Simulation summary

BaIn2Ga2 (I4/mmm) ((110) in-plane biaxial strain of +2.4%) was studied in DFT-HSE06 (remark: without LO-TO splitting), where its maximum zone-center phonon frequency (no LO-TO splitting) equals 192 cm⁻¹. Co3Ni (Pm-3m) (at p = 6 GPa) was studied in DFT-r2SCAN (remark: without LO-TO splitting), where its maximum zone-center phonon frequency (no LO-TO splitting) equals 275 cm⁻¹. Hg2Mg3S5 (R3m) was studied in DFT-r2SCAN (remark: without LO-TO splitting), where its maximum zone-center phonon frequency (no LO-TO splitting) equals 390 cm⁻¹. MgHgS2 (P-4m2) (-3% strain along the [100] axis, no transverse cell relaxation) was studied in PET-OMAD-S (machine-learned potential) (remark: without LO-TO splitting), where its maximum zone-center phonon frequency (no LO-TO splitting) equals 367 cm⁻¹. Sc4TiNbIn6 (I4/mmm) was studied in PET-OMat-S (machine-learned potential) (remark: without LO-TO splitting), where its maximum zone-center phonon frequency (no LO-TO splitting) equals 241 cm⁻¹. Mg2Ta2O7 (C2/m) was studied in MACE-MPA-0 (machine-learned potential) (remark: without LO-TO splitting), where its maximum zone-center phonon frequency (no LO-TO splitting) equals 894 cm⁻¹. SnTiGe2Te2 (P4mm) (+2.4% [001] uniaxial strain) was studied in DFT-r2SCAN (remark: without LO-TO splitting), where its maximum zone-center phonon frequency (no LO-TO splitting) equals 214 cm⁻¹. Within PET-OMat-S (machine-learned potential), Nb2IrCo3 (R-3m) (remark: without LO-TO splitting) is found to have a maximum zone-center phonon frequency (no LO-TO splitting) of 340 cm⁻¹. YScGe2O7 (C2) was studied in DFT-HSE06 (remark: without LO-TO splitting), where its maximum zone-center phonon frequency (no LO-TO splitting) equals 937 cm⁻¹. Within DFT-r2SCAN, InGaS2Se (Cm) ((001) in-plane biaxial strain of +1.5%) (remark: without LO-TO splitting) is found to have a maximum zone-center phonon frequency (no LO-TO splitting) of 324 cm⁻¹. Ta2NbWO6 (R3) was studied in DFT-r2SCAN (remark: without LO-TO splitting), where its maximum zone-center phonon frequency (no LO-TO splitting) equals 598 cm⁻¹. Na2AgBr3 (Immm) was studied in SevenNet-l3i5+D3(BJ) (machine-learned potential) (remark: without LO-TO splitting), where its maximum zone-center phonon frequency (no LO-TO splitting) equals 164 cm⁻¹. SnGeBi2Te5 (R3m) (+2.4% uniaxial strain along [1-100], other dimensions held) was studied in rVV10 (remark: without LO-TO splitting), where its maximum zone-center phonon frequency (no LO-TO splitting) equals 156 cm⁻¹. Within EAM (force field), MoNiAl2 (Fm-3m) ((001) in-plane biaxial strain of +3%) (remark: without LO-TO splitting) is found to have a maximum zone-center phonon frequency (no LO-TO splitting) of 270 cm⁻¹. LaY2Sn (P4/mmm) was studied in DFT-PBEsol (remark: without LO-TO splitting), where its maximum zone-center phonon frequency (no LO-TO splitting) equals 149 cm⁻¹. Within SevenNet-l3i5 (machine-learned potential), Cd5OS4 (I-4m2) (remark: without LO-TO splitting) is found to have a maximum zone-center phonon frequency (no LO-TO splitting) of 328 cm⁻¹.